First-principles data

| Compound | Symmetry | Case | Functional | Remark | Result |
|---|---|---|---|---|---|
| a single Ru adatom on Pt(111) under 1.5% of biaxial tension | - | - | DFT (PBEsol) | - | minimum adatom–Pt distance in the ground-state adsorption geometry 2.39 Å; vertical adatom height in the most favourable adsorption site, referenced to the clean surface's outermost atom 1.55 Å; Bader charge at the lowest-energy site 0.41 e; adatom spin moment magnitude (Hirshfeld) at the preferred adsorption site 1.79 Bohr magnetons; energy in the hcp hollow less that in the fcc hollow 0.188 eV |
| reaction Co(tmeda)Cl2* → Co(tmeda)Cl* + Cl* on Co/Si-terminated CoSi(100) precovered with 14.1 Si per nm² | - | 1.56 nm² cell, tmeda: tetramethylethylenediamine | harmonic transition-state theory on r2SCAN+rVV10//rev-vdW-DF2 | the same calculation in rev-vdW-DF2 missed its lab check on clean surfaces' barriers; the surface itself rearranges; the energy of spin polarization is rev-vdW-DF2's; the slab's lower magnetic state isn't used; may be too fast, as any rise to the separated fragments isn't counted | reactive sticking coefficient at 300 °C (log10) 0.0 |
| AlN(0001), with three F for every four top Al atoms | - | surface F atom (bonded to Al; level with the adsorbate-free surface's top heavy atom; one of 3 alike) beside intact adsorbed MeOH, coverage 1.00 per nm² | r2SCAN on r2SCAN+rVV10 geometries | the slab has an unscreened polarization field; a bond of the surface opens | Bader effective charge of fluorine in the ground state -0.86 e; Bader charge on core-ionised F, counting the hole's positive charge -0.01 e; full span of initial-state F 1s XPS shifts within the set of like atoms (highest − lowest) 0.18 eV |
| diffusion of the Si self-interstitial along the coincidence interface of Si-terminated NiSi2(111) with Ti-terminated TiN(111) | - | matched at 7:12 surface cells, rotated by 10.9°, TiN strained by -2.8% and -2.8% | RPBE | the same calculation in r2SCAN missed its lab check; an idealized interface; a path might leave an antisite behind | migration energy along [-101] 1.49 eV; migration energy along [1-21] 1.49 eV |
| clean Co(0001) | - | surface Co atom (bonded to 9 Co, and to C and Al of the adsorbate; 0.1 Å above the adsorbate-free surface's top heavy atom) beside the adsorbed product of the step AlMe* → Al* + Me* (earlier: AlMe3 monomer dissociates at its bond to Me, then the fragment gives Me to the face), coverage 1.19 per nm² | RPBE ΔSCF on r2SCAN+rVV10 geometries | its lab check passed, but had no case like this; the product may have lower forms; about the mean of a spin-split line | Co 2p3/2 CLS relative to the substrate component -0.19 eV |
| low-cristobalite SiO2(101) (single-silanol coverage: 4.9 nm⁻²) | - | band of the torsion of OH bonded to Si (one mode per cell) at the reacting site after the step B-O-H* + HfCl4 → B-O-HfCl3* + HCl (earlier: BCl3 binds at O-H and loses Cl as HCl, then H2O replaces the grafted group's Cl with OH, releasing HCl (twice)), 1.6 nm² cell | DFT (PBEsol) | not checked against measurements; the product may have lower forms; rough, from few k-points | integrated IR absorption intensity per cell, summed over both in-plane polarisations 65 km/mol |
| 4H-SiC | P63mc | As on Si's site next to B on C's site, in its lowest form at each charge | DD-r2SCAN | not checked against measurements | V_rel (q = 0) 6.7 Å³; strain derivative of the formation energy in charge state 0 under tensile biaxial strain in the (001) plane -177 meV/%; minimum ∂E_form/∂ε over orientations, uniaxial tension along [100] with lateral relaxation, charge state 0 -74 meV/%; strain sensitivity of the defect formation energy under [100] uniaxial tensile stress, signed maximum over orientations (q = 0) -69 meV/% |
| ordered Hf0.5Zr0.5O2 | #7 | complex of aluminum at the hafnium position and aluminum at the zirconium position, polar orthorhombic phase, Hf and Zr in alternate (001) planes, charge -1, spin 1/2, about C1 symmetry, nucleus: Hf with 7 O at 2.00 to 2.42 Å, 2.42 Å from the atom with the most spin | DD-PBE0 on HSE06 geometries | this charge is never the stable one | ∫(ρ↑ − ρ↓) dV over the atom's Voronoi cell -0.007 electrons |
| amorphous-phase In2O3 | - | O atom (neighbours In at 2.05 Å (which has 4 O), In at 2.09 Å (5 O), In at 2.10 Å (6 O); 2.91 Å from the defect) at an O vacancy (charge 0; the missing O was bonded to 4 In; nearest metals In at 1.9 Å, In at 2.1 Å, In at 2.3 Å, In at 2.8 Å and In at 3.9 Å), 1 eV broadening, energy scale calibrated to ZnO's measured peak | LAK with a full core hole on r2SCAN geometries | not checked against measurements; a learned potential made the glass; the structure isn't a minimum in HSE06; it may ionize in a larger cell | O K-edge absorption intensity at the top of peak 1 of 2 (as a cross section) 0.84 Mb; σ_abs at O K-edge peak 2 of 2 0.67 Mb |
| HCl adsorbed on Si-terminated TaSi2(10-12) precovered with 5.2 Cl per nm² | - | 1.53 nm² cell | rev-vdW-DF2 | - | total net Bader charge summed over the adsorbate atoms -0.02 e; ΔΦ_ads 0.06 eV; highest harmonic vibrational frequency of the adsorbate 2528 cm^-1 |
| In-Ga-O in the amorphous phase (In:Ga at. ratio 1:5) | - | Ga atom (bonded to 5 O; 3.17 Å from the defect) at an O vacancy holding one H (charge -1; as H on metal; the missing O was bonded to 1 In and 2 Ga; nearest metals Ga at 1.6 Å, In at 1.7 Å, Ga at 2.2 Å, Ga at 3.3 Å and In at 3.4 Å) | DFT (r2SCAN) | such values missed their lab check; a learned potential made the glass; metals trap two of the electrons, and in HSE06 such forms are almost never as stable as charge +1; includes a lasting rearrangement of the glass | ⁷¹Ga QCC (C_Q) 9.8 MHz; ηQ 0.80 |
| O vacancy with added H and NH2 near the interface of SiO2 on Si(001) (model 2) | - | 0.8 Å into the Si from interface 1 | DFT (r2SCAN) | one site in one model; shallow levels aren't counted; a lower structure may be missing | q for all EF within the Si band gap 0.00 e |